Computed values

HSE06 on r²SCAN geometries run on InP (F-43m) with C on 6.25% of the In sites (1.2×10²¹ cm⁻³), periodic array of neutral dopants, at the undoped r2SCAN+rVV10 lattice, site symmetry 3m, no spin-orbit coupling (remark: not checked against measurements; another form is close in energy, and other methods may prefer it) finished: ΔE_C on doping (host-core aligned) = -0.398 eV, remaining spectral weight at the bottom of the conduction band = 61 %, projection of the CBM state onto C = 3.6 %, minority-minus-majority spin splitting of the conduction band minimum (CBM) = 0.058 eV
r²SCAN on r²SCAN+rVV10 geometries run on bare bixbyite In2O3(111), C atom (in C5H7O2; bonded to H and 2 C) of reacted acetylacetone (enol) (split into C5H7O2 (on In) and H (on O)), coverage 0.56 per nm² (remark: other products may be lower) finished: Bader effective charge of carbon in the ground state = -0.11 e, net Bader charge of the core-ionized carbon atom, core-hole charge included = -1.25 e, number of electrons gained by the adsorbate on core-hole formation from Bader analysis, which overestimates the charge transfer = 0.21
rev-vdW-DF2 run on Ta(CH3OH)(CH3O)2N on N-terminated ε-TaN(10-11) (remark: this method missed its lab check) finished: ΔE_f (vs. Ta(s), CH4(g), H2O(g), NH3(g), H2(g)) = -2.67 eV
PBEsol ΔSCF on r²SCAN+rVV10 geometries run on hydroxylated (010) face of beta-Ga2O3 bearing 5.8 terminal and 5.8 bridging OH groups per square nanometer, C atom (in C9H24HfN3; bonded to 3 H and N; one of 3 alike) of the adsorbed product of the step O-H* + Hf(NEtMe)4 → O-Hf(NEtMe)3* + HNEtMe, θ = 0.73 nm⁻² (remark: its lab check passed, but had no case like this; the product may have lower forms) finished: C 1s binding energy (referenced to the vacuum level of the adsorbate-free surface, calibrated to one measured line) = 289.75 eV
r2SCAN run on melt-quenched amorphous InGaZnO4 (quench rate 270 K/ps), O atom (bonded to 1 Ga and 3 Zn; 3.20 Å from the defect) at an O vacancy (charge +2; the missing O was bonded to 1 In, 1 Ga and 2 Zn; nearest metals Ga at 2.2 Å, In at 2.4 Å, Zn at 2.7 Å, Zn at 2.9 Å and Ga at 3.3 Å) (remark: such values missed their lab check; a learned potential made the glass) finished: ¹⁷O quadrupolar coupling constant C_Q = -3.19 MHz, quadrupole asymmetry parameter η = 0.20
HSE06-D3(BJ)//r²SCAN+rVV10 with a CCSD(T) cluster correction run on Si0.5Ge0.5(100)-(2×1), with one Cl on each dimer atom, etch step (*Si)2GeCl2 + HCl(g) → (*Si)GeCl3 + *SiH (HCl breaking the Ge-Si back bond; once the site has reacted with 1 Cl2), Ge site with initial d(Ge–Cl) = 2.14, 2.24 Å and d(Ge–Si) = 2.37, 2.46 Å, 1.22 nm² supercell (remark: r2SCAN+rVV10 missed its lab check on barriers; includes the strain of a crowded layer; one random arrangement of the alloy) finished: energy barrier from the adsorbed state = 1.80 eV, energy of the TS referenced to the separated reactants = 1.62 eV, reverse activation energy = 2.41 eV, overall activation energy, taken as the largest climb from any state to a later one = 1.80 eV
PBE0-D3(BJ) run on gas-phase reaction SiCl(NH2)3 → SiCl(NH2)2 + NH2 (remark: not checked against measurements) finished: bond dissociation enthalpy (BDE) at 298 K = 447.3 kJ mol⁻¹, reaction entropy ΔS_r (298 K, 1 bar) = 175 J/(mol K)
r²SCAN on r²SCAN+rVV10 geometries run on bare wurtzite ZnO(10-10), C atom (in C2H6N; bonded to 3 H and N; C-N 1.45 Å) of the adsorbed product of the step Hf(NMe2)4 → Hf(NMe2)3* + NMe2*, coverage 0.75 per nm² (remark: the product may have lower forms) finished: Bader effective charge of carbon in the ground state = 0.36 e, net Bader charge of the core-ionized carbon atom, core-hole charge included = -0.74 e, number of electrons gained by the adsorbate on core-hole formation from Bader analysis, which overestimates the charge transfer = 0.20